DFT results

We ran r2SCAN ΔSCF on r2SCAN+rVV10 geometries on a Xe atom (no bond to the surface) of reacted XeF2 (split into Xe (with no bond to the surface) and 2 × F (on Ta)) on adsorbate-free Ta (110) facet (at a coverage of 0.81/nm²) (remark: its lab check passed, but had no case like this; other products may be lower) and found that its Xe 3d5/2 BE (vs. E_F, one-point calibration to experiment) is 670.35 eV.
We ran DD-PBE0 on HSE06 geometries on a nearest-neighbor Y_Hf–La_Hf pair in monoclinic hafnium oxide (space group No. 14) (charge -1, spin 1/2, about C1 symmetry, nucleus: Y with 7 O at 2.15 to 2.46 Å, part of the defect, 2.17 Å from the atom with the most spin) (remark: this charge is never the stable one; the isotropic part lacks core polarization) and found that its isotropic HFCC of ⁸⁹Y is 7.66 MHz and its anisotropic ⁸⁹Y hyperfine parameter b (A∥ = a + 2b) is -0.54 MHz.
We ran r2SCAN meta-GGA on an O atom (bonded to 4 In at 2.14 to 2.34 Å) in amorphous In-Zn oxide (In:Zn = 2:1) (defect-free, quenched sample 5) (remark: such values missed their lab check; a learned potential made the glass) and found that its nuclear quadrupole coupling constant C_Q of ¹⁷O is 2.51 MHz and its EFG asymmetry parameter η is 0.18.
When a nearest-neighbor O_N–C_B pair in hexagonal boron nitride (defect charge 0, Cs point symmetry, lattice constants taken from experiment) is calculated with RPBE, the average O–B bond length over 2 bonds to the defect O is 1.401 angstrom and the average C–N bond length over 2 bonds to the defect C is 1.411 angstrom.
When a nearest-neighbor N_O–Hf_La pair in A-type lanthanum oxide (charge +1, spin 1/2, on the O site with 6 La at a mean 2.73 Å, about C1 symmetry, nucleus: La with 6 O at 2.36 to 2.71 Å and 1 N at 2.75 Å, 2.75 Å from the atom with the most spin) is calculated with HSE06 hybrid DFT (remark: this charge is never the stable one; the isotropic part lacks core polarization), the smallest-magnitude principal value of the HFC tensor A(¹³⁹La) is -8.70 MHz, the intermediate-magnitude principal value of the ¹³⁹La hyperfine tensor is -12.7 MHz and the principal ¹³⁹La hyperfine coupling of largest magnitude is -15.0 MHz.
We ran DD-r2SCAN on Ag on Ga's site in zinc-blende GaAs (space group F-43m) (net spin 1 μB at charge -1 and 0 μB at charge -2) (remark: such barriers missed their lab check, and real ones can be far lower) and found that its classical electron-capture energy barrier from the crossing of the configuration-coordinate curves, initial charge -1 is 0.82 eV, its activation barrier for capture of an electron at charge -1, Marcus model is 1.02 eV and its hole capture barrier from Marcus theory (initial charge state -2) is 0.68 eV.
We ran PBEsol on r2SCAN geometries on Mg migration by the vacancy mechanism in ZrC (space group Fm-3m) (on Zr's site, paired with a vacancy of Zr) (remark: the same calculation in r2SCAN missed its lab check; a lower path may be missing) and found that its Q at fixed vacancy concentration is 3.76 eV.
We ran rev-vdW-DF2 on CHCH(CH)O adsorbed on the Ir(100) surface and found that its d_min(C–Ir), adsorbate C to surface Ir is 2.01 angstrom, its d_min(O–Ir), adsorbate O to surface Ir is 1.96 angstrom, its longest C–H bond in the adsorbed species is 1.11 angstrom, its d_C–C of the adsorbed species is 1.53 angstrom and its C–O bond distance in the adsorbate is 1.40 angstrom.
When wurtzite BeO with Zn on 41.7% of the cation sites (stress-free, one quasi-random Be28Zn20O48 cell, lowest unconstrained path found for polarization reversal in 48 formula units) is calculated with HSE06 on r2SCAN+rVV10 geometries (remark: not checked against measurements), the energy barrier to polarisation reversal, ΔE_b is 42.2 meV per formula unit.
We ran rev-vdW-DF2 on the reaction Al(CH3CH(CH2)CH3)* + H* → Al* + CH3CH(CH3)CH3* on Al-terminated D023-ZrAl3(110) (remark: this method missed its lab check) and found that its activation barrier with respect to the separately adsorbed reactants is 1.80 eV.
We ran HSE06 hybrid DFT on a nearest-neighbor Li_Ga–B_Ga pair in wurtzite gallium nitride (charge -1, spin 1/2, about C1 symmetry, nucleus: Ga with 4 N at 1.93 to 2.00 Å, 4.38 Å from the atom with the most spin) (remark: the isotropic part lacks core polarization) and found that its ⁶⁹Ga principal hyperfine coupling constant (smallest in magnitude) is 21.5 MHz, its ⁶⁹Ga principal hyperfine coupling constant (second largest in magnitude) is 21.5 MHz and its largest-magnitude principal value of the ⁶⁹Ga hyperfine tensor is 42.0 MHz.
We ran DD-PBE0 on HSE06 geometries on N on O's site next to interstitial Li in α-quartz SiO2 (space group P3221) (charge +1, spin 1/2, about C1 symmetry, nucleus: O with 2 Si at 1.60 to 1.62 Å, 2.67 Å from the atom with the most spin) and found that its isotropic part of the ¹⁷O hyperfine tensor is -3.57 MHz, its electron–nuclear dipolar coupling constant T for ¹⁷O (A∥ = A_iso + 2T) is -4.24 MHz, its oxygen-17 quadrupole coupling constant (QCC) is -5.47 MHz and its Voronoi spin population of the atom is 0.020 electrons.